Simulation summary

PtAg₃(3 1 1) (No. 221), film thickness 3.6 Å by DFT (r2SCAN) => surface energy per unit area 1.3 J m⁻²
Y₄Pd₂Ag(101̄1) (No. 166), film thickness 8.4 Å by hybrid DFT (HSE06) (remark: doubtful: it includes the strain energy of another functional's geometry) => surface energy per unit area 0.9 J m⁻²
InGa4AsSb4 (R3m), (11-20) surface, 8.6 Å film by DFT (r2SCAN) => surface energy per unit area 0.5 J m⁻²
TaWMo₂(0 1 0) (No. 71), film thickness 11.2 Å by DFT (LDA) (remark: doubtful: it includes the strain energy of another functional's geometry) => surface energy per unit area 3.3 J m⁻²
Sc₃NiC₄(1 0 0) (No. 71), film thickness 8.5 Å by hybrid DFT (HSE06) (remark: doubtful: it includes the strain energy of another functional's geometry) => surface energy per unit area 2.2 J m⁻²
TiNb₅Mo₆(0 0 1) (No. 71), film thickness 6.8 Å by vdW-DF3-opt2 (remark: doubtful: it includes the strain energy of another functional's geometry) => surface energy per unit area 2.9 J m⁻²
Sr₂Cu₂ZnO₂Se₂(1 0 0) (No. 139), film thickness 4.0 Å by r2SCAN+D3(BJ)-ATM => surface energy per unit area 1.0 J m⁻²
CuPt-ordered In₂PAs(112̄0), film thickness 8.5 Å by PET-MAD-S 1.6 (machine-learned potential) => surface energy per unit area 0.6 J m⁻²